DFT results

ScCuS2 (space group P3m1, No. 156), temperature: 300; Boltzmann equation in PET-MAD, on a structure that the potential relaxed and DFT didn't; average κL at 300 K (MLIP, BTE): 4.45 W/(m·K); κph at 300 K along the most thermally conductive direction, from the BTE using a machine learning potential (MLP): 4.81 W/(m·K); κL along the lowest-κ direction at 300 K (MLIP, BTE): 3.72 W/(m·K); ratio of largest to smallest principal lattice thermal conductivity at 300 K from the phonon Boltzmann equation with a machine-learnt potential: 1.29; mean phonon thermal conductivity κph at 300 K for isotopically pure material (Boltzmann transport, machine-learned force field): 4.47 W/(m·K); average phonon broadening relative to mode frequency at 300 K from the BTE with a machine-learning force field: 2.96 %
MnLi2O3 (space group C2/m, No. 12), temperature: 300; Boltzmann equation in PET-OMat, on a structure that the potential relaxed and DFT didn't; average κL at 300 K (MLIP, BTE): 6.82 W/(m·K); κph at 300 K along the most thermally conductive direction, from the BTE using a machine learning potential (MLP): 8.23 W/(m·K); κL along the lowest-κ direction at 300 K (MLIP, BTE): 4.81 W/(m·K); ratio of largest to smallest principal lattice thermal conductivity at 300 K from the phonon Boltzmann equation with a machine-learnt potential: 1.71; mean phonon thermal conductivity κph at 300 K for isotopically pure material (Boltzmann transport, machine-learned force field): 6.87 W/(m·K); average phonon broadening relative to mode frequency at 300 K from the BTE with a machine-learning force field: 4.50 %
SnGa2HgP4 (space group I-42m, No. 121), temperature: 300, grain: 50; Boltzmann equation in PET-MAD, on a structure that the potential relaxed and DFT didn't; average κL at 300 K (MLIP, BTE): 10.03 W/(m·K); κph at 300 K along the most thermally conductive direction, from the BTE using a machine learning potential (MLP): 10.94 W/(m·K); κL along the lowest-κ direction at 300 K (MLIP, BTE): 8.21 W/(m·K); ratio of largest to smallest principal lattice thermal conductivity at 300 K from the phonon Boltzmann equation with a machine-learnt potential: 1.33; mean phonon thermal conductivity κph at 300 K for isotopically pure material (Boltzmann transport, machine-learned force field): 10.48 W/(m·K); average phonon broadening relative to mode frequency at 300 K from the BTE with a machine-learning force field: 0.61 %
Mg11Bi2Ba2Tl2F34 (space group P-1, No. 2), temperature: 300; Boltzmann equation in PET-MAD, on a structure that the potential relaxed and DFT didn't; average κL at 300 K (MLIP, BTE): 1.09 W/(m·K); κph at 300 K along the most thermally conductive direction, from the BTE using a machine learning potential (MLP): 1.18 W/(m·K); κL along the lowest-κ direction at 300 K (MLIP, BTE): 0.97 W/(m·K); ratio of largest to smallest principal lattice thermal conductivity at 300 K from the phonon Boltzmann equation with a machine-learnt potential: 1.21; mean phonon thermal conductivity κph at 300 K for isotopically pure material (Boltzmann transport, machine-learned force field): 1.10 W/(m·K); average phonon broadening relative to mode frequency at 300 K from the BTE with a machine-learning force field: 4.43 %
Cu4TlRb3Ge4Se12 (space group P4cc, No. 103), temperature: 300; Boltzmann equation in PET-MAD, on a structure that the potential relaxed and DFT didn't; average κL at 300 K (MLIP, BTE): 0.44 W/(m·K); κph at 300 K along the most thermally conductive direction, from the BTE using a machine learning potential (MLP): 0.72 W/(m·K); κL along the lowest-κ direction at 300 K (MLIP, BTE): 0.31 W/(m·K); ratio of largest to smallest principal lattice thermal conductivity at 300 K from the phonon Boltzmann equation with a machine-learnt potential: 2.35; mean phonon thermal conductivity κph at 300 K for isotopically pure material (Boltzmann transport, machine-learned force field): 0.45 W/(m·K); average phonon broadening relative to mode frequency at 300 K from the BTE with a machine-learning force field: 5.14 %
hafnium germanate (space group I41/amd, No. 141), temperature: 300; Boltzmann equation in PET-MAD, on a structure that the potential relaxed and DFT didn't; average κL at 300 K (MLIP, BTE): 13.92 W/(m·K); κph at 300 K along the most thermally conductive direction, from the BTE using a machine learning potential (MLP): 16.57 W/(m·K); κL along the lowest-κ direction at 300 K (MLIP, BTE): 12.60 W/(m·K); ratio of largest to smallest principal lattice thermal conductivity at 300 K from the phonon Boltzmann equation with a machine-learnt potential: 1.32; mean phonon thermal conductivity κph at 300 K for isotopically pure material (Boltzmann transport, machine-learned force field): 14.04 W/(m·K); average phonon broadening relative to mode frequency at 300 K from the BTE with a machine-learning force field: 1.28 %
Ba11InSb3As6 (space group Iba2), temperature: 300; Boltzmann equation in PET-MAD, on a structure that the potential relaxed and DFT didn't; average κL at 300 K (MLIP, BTE): 0.29 W/(m·K); κph at 300 K along the most thermally conductive direction, from the BTE using a machine learning potential (MLP): 0.31 W/(m·K); κL along the lowest-κ direction at 300 K (MLIP, BTE): 0.27 W/(m·K); ratio of largest to smallest principal lattice thermal conductivity at 300 K from the phonon Boltzmann equation with a machine-learnt potential: 1.13; mean phonon thermal conductivity κph at 300 K for isotopically pure material (Boltzmann transport, machine-learned force field): 0.29 W/(m·K); average phonon broadening relative to mode frequency at 300 K from the BTE with a machine-learning force field: 6.88 %
ordered GaSb0.5P0.5 (space group I-42d, No. 122), temperature: 300; Boltzmann equation in PET-MAD, on a structure that the potential relaxed and DFT didn't; average κL at 300 K (MLIP, BTE): 26.17 W/(m·K); κph at 300 K along the most thermally conductive direction, from the BTE using a machine learning potential (MLP): 27.44 W/(m·K); κL along the lowest-κ direction at 300 K (MLIP, BTE): 23.63 W/(m·K); ratio of largest to smallest principal lattice thermal conductivity at 300 K from the phonon Boltzmann equation with a machine-learnt potential: 1.16; mean phonon thermal conductivity κph at 300 K for isotopically pure material (Boltzmann transport, machine-learned force field): 27.11 W/(m·K); average phonon broadening relative to mode frequency at 300 K from the BTE with a machine-learning force field: 0.58 %
Ag3GeSi4P7 (space group R3m, No. 160), temperature: 300; Boltzmann equation in PET-MAD, on a structure that the potential relaxed and DFT didn't; average κL at 300 K (MLIP, BTE): 2.71 W/(m·K); κph at 300 K along the most thermally conductive direction, from the BTE using a machine learning potential (MLP): 2.89 W/(m·K); κL along the lowest-κ direction at 300 K (MLIP, BTE): 2.63 W/(m·K); ratio of largest to smallest principal lattice thermal conductivity at 300 K from the phonon Boltzmann equation with a machine-learnt potential: 1.10; mean phonon thermal conductivity κph at 300 K for isotopically pure material (Boltzmann transport, machine-learned force field): 2.74 W/(m·K); average phonon broadening relative to mode frequency at 300 K from the BTE with a machine-learning force field: 1.82 %
BeSO4 (space group I-4), temperature: 300; Boltzmann equation in PET-MAD, on a structure that the potential relaxed and DFT didn't; average κL at 300 K (MLIP, BTE): 15.95 W/(m·K); κph at 300 K along the most thermally conductive direction, from the BTE using a machine learning potential (MLP): 16.90 W/(m·K); κL along the lowest-κ direction at 300 K (MLIP, BTE): 14.05 W/(m·K); ratio of largest to smallest principal lattice thermal conductivity at 300 K from the phonon Boltzmann equation with a machine-learnt potential: 1.20; mean phonon thermal conductivity κph at 300 K for isotopically pure material (Boltzmann transport, machine-learned force field): 15.98 W/(m·K); average phonon broadening relative to mode frequency at 300 K from the BTE with a machine-learning force field: 1.26 %
CsZnAuTe2 (space group Cmme), temperature: 300; Boltzmann equation in PET-MAD, on a structure that the potential relaxed and DFT didn't; average κL at 300 K (MLIP, BTE): 0.44 W/(m·K); κph at 300 K along the most thermally conductive direction, from the BTE using a machine learning potential (MLP): 0.56 W/(m·K); κL along the lowest-κ direction at 300 K (MLIP, BTE): 0.25 W/(m·K); ratio of largest to smallest principal lattice thermal conductivity at 300 K from the phonon Boltzmann equation with a machine-learnt potential: 2.27; mean phonon thermal conductivity κph at 300 K for isotopically pure material (Boltzmann transport, machine-learned force field): 0.44 W/(m·K); average phonon broadening relative to mode frequency at 300 K from the BTE with a machine-learning force field: 6.86 %
BiMg3Sb5 (space group I212121, No. 24), temperature: 300; Boltzmann equation in PET-MAD, on a structure that the potential relaxed and DFT didn't; average κL at 300 K (MLIP, BTE): 2.16 W/(m·K); κph at 300 K along the most thermally conductive direction, from the BTE using a machine learning potential (MLP): 2.27 W/(m·K); κL along the lowest-κ direction at 300 K (MLIP, BTE): 2.07 W/(m·K); ratio of largest to smallest principal lattice thermal conductivity at 300 K from the phonon Boltzmann equation with a machine-learnt potential: 1.09; mean phonon thermal conductivity κph at 300 K for isotopically pure material (Boltzmann transport, machine-learned force field): 2.18 W/(m·K); average phonon broadening relative to mode frequency at 300 K from the BTE with a machine-learning force field: 1.16 %
In12LaTlTe20 (space group C2, No. 5), temperature: 300; Boltzmann equation in PET-MAD, on a structure that the potential relaxed and DFT didn't; average κL at 300 K (MLIP, BTE): 0.34 W/(m·K); κph at 300 K along the most thermally conductive direction, from the BTE using a machine learning potential (MLP): 0.45 W/(m·K); κL along the lowest-κ direction at 300 K (MLIP, BTE): 0.25 W/(m·K); ratio of largest to smallest principal lattice thermal conductivity at 300 K from the phonon Boltzmann equation with a machine-learnt potential: 1.82; mean phonon thermal conductivity κph at 300 K for isotopically pure material (Boltzmann transport, machine-learned force field): 0.34 W/(m·K); average phonon broadening relative to mode frequency at 300 K from the BTE with a machine-learning force field: 2.44 %
ScSbS3 (space group Pnma), temperature: 300; Boltzmann equation in PET-MAD, on a structure that the potential relaxed and DFT didn't; average κL at 300 K (MLIP, BTE): 3.48 W/(m·K); κph at 300 K along the most thermally conductive direction, from the BTE using a machine learning potential (MLP): 7.31 W/(m·K); κL along the lowest-κ direction at 300 K (MLIP, BTE): 1.38 W/(m·K); ratio of largest to smallest principal lattice thermal conductivity at 300 K from the phonon Boltzmann equation with a machine-learnt potential: 5.29; mean phonon thermal conductivity κph at 300 K for isotopically pure material (Boltzmann transport, machine-learned force field): 3.50 W/(m·K); average phonon broadening relative to mode frequency at 300 K from the BTE with a machine-learning force field: 1.64 %
W2Be2C3 (space group P63/mmc), temperature: 300; Boltzmann equation in PET-MAD, on a structure that the potential relaxed and DFT didn't (remark: without scattering by electrons; metallic, and in good metals electrons carry most of the heat; the lattice part leaves out scattering by electrons, so may be too high); average κL at 300 K (MLIP, BTE): 67.14 W/(m·K); κph at 300 K along the most thermally conductive direction, from the BTE using a machine learning potential (MLP): 86.32 W/(m·K); κL along the lowest-κ direction at 300 K (MLIP, BTE): 28.76 W/(m·K); ratio of largest to smallest principal lattice thermal conductivity at 300 K from the phonon Boltzmann equation with a machine-learnt potential: 3.00; mean phonon thermal conductivity κph at 300 K for isotopically pure material (Boltzmann transport, machine-learned force field): 73.31 W/(m·K); a-axis lattice thermal conductivity at 300 K (BTE, machine-learned potential): 86.32 W/(m·K)
CdNaSb (space group Pnma, No. 62), temperature: 300; Boltzmann equation in PET-MAD, on a structure that the potential relaxed and DFT didn't; average κL at 300 K (MLIP, BTE): 0.98 W/(m·K); κph at 300 K along the most thermally conductive direction, from the BTE using a machine learning potential (MLP): 1.23 W/(m·K); κL along the lowest-κ direction at 300 K (MLIP, BTE): 0.70 W/(m·K); ratio of largest to smallest principal lattice thermal conductivity at 300 K from the phonon Boltzmann equation with a machine-learnt potential: 1.74; mean phonon thermal conductivity κph at 300 K for isotopically pure material (Boltzmann transport, machine-learned force field): 0.98 W/(m·K); average phonon broadening relative to mode frequency at 300 K from the BTE with a machine-learning force field: 4.80 %
Ta2Li2TeO9 (space group R-3c, No. 167), temperature: 300; Boltzmann equation in PET-MAD, on a structure that the potential relaxed and DFT didn't; average κL at 300 K (MLIP, BTE): 4.99 W/(m·K); mean phonon thermal conductivity κph at 300 K for isotopically pure material (Boltzmann transport, machine-learned force field): 5.19 W/(m·K); average phonon broadening relative to mode frequency at 300 K from the BTE with a machine-learning force field: 2.21 %; relative coherence contribution to the lattice thermal conductivity at 300 K (BTE, machine-learned potential): 11.64 %; proportion of heat-carrying phonon scattering due to 4-phonon interactions at 300 K (Peierls-Boltzmann equation, machine-learning force field): 10.8 %; Λ50 at 300 K (phonon BTE, MLIP): 35.7 nm
YHSe (space group P-6m2, No. 187), temperature: 300, grain: 20; Boltzmann equation in PET-MAD, on a structure that the potential relaxed and DFT didn't; average κL at 300 K (MLIP, BTE): 18.57 W/(m·K); κph at 300 K along the most thermally conductive direction, from the BTE using a machine learning potential (MLP): 21.25 W/(m·K); κL along the lowest-κ direction at 300 K (MLIP, BTE): 17.23 W/(m·K); ratio of largest to smallest principal lattice thermal conductivity at 300 K from the phonon Boltzmann equation with a machine-learnt potential: 1.23; mean phonon thermal conductivity κph at 300 K for isotopically pure material (Boltzmann transport, machine-learned force field): 22.04 W/(m·K); average phonon broadening relative to mode frequency at 300 K from the BTE with a machine-learning force field: 0.34 %
LiTiPdIn (space group F-43m), temperature: 300; Boltzmann equation in PET-MAD, on a structure that the potential relaxed and DFT didn't; average κL at 300 K (MLIP, BTE): 4.94 W/(m·K); κph at 300 K along the most thermally conductive direction, from the BTE using a machine learning potential (MLP): 4.94 W/(m·K); κL along the lowest-κ direction at 300 K (MLIP, BTE): 4.94 W/(m·K); ratio of largest to smallest principal lattice thermal conductivity at 300 K from the phonon Boltzmann equation with a machine-learnt potential: 1.00; mean phonon thermal conductivity κph at 300 K for isotopically pure material (Boltzmann transport, machine-learned force field): 5.03 W/(m·K); average phonon broadening relative to mode frequency at 300 K from the BTE with a machine-learning force field: 1.32 %
GaAl2As3 (space group Imm2), temperature: 300; Boltzmann equation in PET-MAD, on a structure that the potential relaxed and DFT didn't; average κL at 300 K (MLIP, BTE): 41.46 W/(m·K); κph at 300 K along the most thermally conductive direction, from the BTE using a machine learning potential (MLP): 44.41 W/(m·K); κL along the lowest-κ direction at 300 K (MLIP, BTE): 39.39 W/(m·K); ratio of largest to smallest principal lattice thermal conductivity at 300 K from the phonon Boltzmann equation with a machine-learnt potential: 1.13; mean phonon thermal conductivity κph at 300 K for isotopically pure material (Boltzmann transport, machine-learned force field): 42.12 W/(m·K); average phonon broadening relative to mode frequency at 300 K from the BTE with a machine-learning force field: 0.38 %
Mo3Ga2As8 (space group P-6m2), temperature: 300; Boltzmann equation in PET-MAD, on a structure that the potential relaxed and DFT didn't; average κL at 300 K (MLIP, BTE): 10.08 W/(m·K); κph at 300 K along the most thermally conductive direction, from the BTE using a machine learning potential (MLP): 12.03 W/(m·K); κL along the lowest-κ direction at 300 K (MLIP, BTE): 6.19 W/(m·K); ratio of largest to smallest principal lattice thermal conductivity at 300 K from the phonon Boltzmann equation with a machine-learnt potential: 1.94; mean phonon thermal conductivity κph at 300 K for isotopically pure material (Boltzmann transport, machine-learned force field): 10.26 W/(m·K); average phonon broadening relative to mode frequency at 300 K from the BTE with a machine-learning force field: 0.78 %
Rb2Hg3Se2S2 (space group Pbcn), temperature: 300; Boltzmann equation in PET-MAD, on a structure that the potential relaxed and DFT didn't; average κL at 300 K (MLIP, BTE): 0.39 W/(m·K); κph at 300 K along the most thermally conductive direction, from the BTE using a machine learning potential (MLP): 0.45 W/(m·K); κL along the lowest-κ direction at 300 K (MLIP, BTE): 0.32 W/(m·K); ratio of largest to smallest principal lattice thermal conductivity at 300 K from the phonon Boltzmann equation with a machine-learnt potential: 1.40; mean phonon thermal conductivity κph at 300 K for isotopically pure material (Boltzmann transport, machine-learned force field): 0.40 W/(m·K); average phonon broadening relative to mode frequency at 300 K from the BTE with a machine-learning force field: 6.46 %
SnAu2BaTe4 (space group C2221, No. 20), temperature: 300; Boltzmann equation in PET-MAD, on a structure that the potential relaxed and DFT didn't; average κL at 300 K (MLIP, BTE): 0.45 W/(m·K); κph at 300 K along the most thermally conductive direction, from the BTE using a machine learning potential (MLP): 0.64 W/(m·K); κL along the lowest-κ direction at 300 K (MLIP, BTE): 0.33 W/(m·K); ratio of largest to smallest principal lattice thermal conductivity at 300 K from the phonon Boltzmann equation with a machine-learnt potential: 1.94; mean phonon thermal conductivity κph at 300 K for isotopically pure material (Boltzmann transport, machine-learned force field): 0.45 W/(m·K); average phonon broadening relative to mode frequency at 300 K from the BTE with a machine-learning force field: 3.81 %
Cs4Cu2HgO4 (space group C2/m), temperature: 300; Boltzmann equation in PET-MAD, on a structure that the potential relaxed and DFT didn't; average κL at 300 K (MLIP, BTE): 0.44 W/(m·K); κph at 300 K along the most thermally conductive direction, from the BTE using a machine learning potential (MLP): 0.52 W/(m·K); κL along the lowest-κ direction at 300 K (MLIP, BTE): 0.33 W/(m·K); ratio of largest to smallest principal lattice thermal conductivity at 300 K from the phonon Boltzmann equation with a machine-learnt potential: 1.58; mean phonon thermal conductivity κph at 300 K for isotopically pure material (Boltzmann transport, machine-learned force field): 0.44 W/(m·K); average phonon broadening relative to mode frequency at 300 K from the BTE with a machine-learning force field: 7.30 %
cadmium tin diphosphide (space group P-4m2, No. 115), temperature: 300; Boltzmann equation in PET-MAD, on a structure that the potential relaxed and DFT didn't; average κL at 300 K (MLIP, BTE): 20.98 W/(m·K); κph at 300 K along the most thermally conductive direction, from the BTE using a machine learning potential (MLP): 21.46 W/(m·K); κL along the lowest-κ direction at 300 K (MLIP, BTE): 20.04 W/(m·K); ratio of largest to smallest principal lattice thermal conductivity at 300 K from the phonon Boltzmann equation with a machine-learnt potential: 1.07; mean phonon thermal conductivity κph at 300 K for isotopically pure material (Boltzmann transport, machine-learned force field): 22.50 W/(m·K); average phonon broadening relative to mode frequency at 300 K from the BTE with a machine-learning force field: 0.45 %; vs lab value: CdSnP2 (chalcopyrite, I-42d): thermal conductivity = 14 W/(m K) (300 K)
Ga6InAu7O14 (space group R-3, No. 148), temperature: 300, grain: 50; Boltzmann equation in PET-MAD, on a structure that the potential relaxed and DFT didn't; average κL at 300 K (MLIP, BTE): 11.16 W/(m·K); κph at 300 K along the most thermally conductive direction, from the BTE using a machine learning potential (MLP): 15.50 W/(m·K); κL along the lowest-κ direction at 300 K (MLIP, BTE): 8.98 W/(m·K); ratio of largest to smallest principal lattice thermal conductivity at 300 K from the phonon Boltzmann equation with a machine-learnt potential: 1.73; mean phonon thermal conductivity κph at 300 K for isotopically pure material (Boltzmann transport, machine-learned force field): 11.19 W/(m·K); average phonon broadening relative to mode frequency at 300 K from the BTE with a machine-learning force field: 1.65 %
trizinc diarsenide (space group P-421m, No. 113), temperature: 300; Boltzmann equation in PET-MAD, on a structure that the potential relaxed and DFT didn't; average κL at 300 K (MLIP, BTE): 1.56 W/(m·K); κph at 300 K along the most thermally conductive direction, from the BTE using a machine learning potential (MLP): 1.71 W/(m·K); κL along the lowest-κ direction at 300 K (MLIP, BTE): 1.49 W/(m·K); ratio of largest to smallest principal lattice thermal conductivity at 300 K from the phonon Boltzmann equation with a machine-learnt potential: 1.15; mean phonon thermal conductivity κph at 300 K for isotopically pure material (Boltzmann transport, machine-learned force field): 1.57 W/(m·K); average phonon broadening relative to mode frequency at 300 K from the BTE with a machine-learning force field: 7.24 %; vs lab value: Zn3As2 (phase not stated): thermal conductivity = 2.2 W/(m K) (300 K)
Mg2ZnN2 (space group R-3m), temperature: 300, grain: 20; Boltzmann equation in PET-MAD, on a structure that the potential relaxed and DFT didn't; average κL at 300 K (MLIP, BTE): 33.39 W/(m·K); κph at 300 K along the most thermally conductive direction, from the BTE using a machine learning potential (MLP): 40.75 W/(m·K); κL along the lowest-κ direction at 300 K (MLIP, BTE): 29.71 W/(m·K); ratio of largest to smallest principal lattice thermal conductivity at 300 K from the phonon Boltzmann equation with a machine-learnt potential: 1.37; mean phonon thermal conductivity κph at 300 K for isotopically pure material (Boltzmann transport, machine-learned force field): 37.47 W/(m·K); average phonon broadening relative to mode frequency at 300 K from the BTE with a machine-learning force field: 0.67 %
Fe4BaO7 (space group C2/c, No. 15), temperature: 300; Boltzmann equation in PET-OMat, on a structure that the potential relaxed and DFT didn't; average κL at 300 K (MLIP, BTE): 2.33 W/(m·K); κph at 300 K along the most thermally conductive direction, from the BTE using a machine learning potential (MLP): 3.40 W/(m·K); κL along the lowest-κ direction at 300 K (MLIP, BTE): 1.51 W/(m·K); ratio of largest to smallest principal lattice thermal conductivity at 300 K from the phonon Boltzmann equation with a machine-learnt potential: 2.25; mean phonon thermal conductivity κph at 300 K for isotopically pure material (Boltzmann transport, machine-learned force field): 2.33 W/(m·K); average phonon broadening relative to mode frequency at 300 K from the BTE with a machine-learning force field: 3.04 %
ordered Mg0.8Zn0.2S (space group P3m1, No. 156), temperature: 300, grain: 20; Boltzmann equation in PET-MAD, on a structure that the potential relaxed and DFT didn't; average κL at 300 K (MLIP, BTE): 2.49 W/(m·K); κph at 300 K along the most thermally conductive direction, from the BTE using a machine learning potential (MLP): 2.88 W/(m·K); κL along the lowest-κ direction at 300 K (MLIP, BTE): 1.71 W/(m·K); ratio of largest to smallest principal lattice thermal conductivity at 300 K from the phonon Boltzmann equation with a machine-learnt potential: 1.69; mean phonon thermal conductivity κph at 300 K for isotopically pure material (Boltzmann transport, machine-learned force field): 2.52 W/(m·K); average phonon broadening relative to mode frequency at 300 K from the BTE with a machine-learning force field: 4.09 %
HfLu4Ge2O12 (space group C2/m, No. 12), temperature: 300; Boltzmann equation in PET-MAD, on a structure that the potential relaxed and DFT didn't; average κL at 300 K (MLIP, BTE): 11.39 W/(m·K); κph at 300 K along the most thermally conductive direction, from the BTE using a machine learning potential (MLP): 12.31 W/(m·K); κL along the lowest-κ direction at 300 K (MLIP, BTE): 9.87 W/(m·K); ratio of largest to smallest principal lattice thermal conductivity at 300 K from the phonon Boltzmann equation with a machine-learnt potential: 1.25; mean phonon thermal conductivity κph at 300 K for isotopically pure material (Boltzmann transport, machine-learned force field): 11.52 W/(m·K); average phonon broadening relative to mode frequency at 300 K from the BTE with a machine-learning force field: 1.42 %
magnesium orthostannate (space group Fd-3m, No. 227), temperature: 300; Boltzmann equation in PET-MAD, on a structure that the potential relaxed and DFT didn't; average κL at 300 K (MLIP, BTE): 24.03 W/(m·K); κph at 300 K along the most thermally conductive direction, from the BTE using a machine learning potential (MLP): 24.03 W/(m·K); κL along the lowest-κ direction at 300 K (MLIP, BTE): 24.03 W/(m·K); ratio of largest to smallest principal lattice thermal conductivity at 300 K from the phonon Boltzmann equation with a machine-learnt potential: 1.00; mean phonon thermal conductivity κph at 300 K for isotopically pure material (Boltzmann transport, machine-learned force field): 25.08 W/(m·K); average phonon broadening relative to mode frequency at 300 K from the BTE with a machine-learning force field: 1.22 %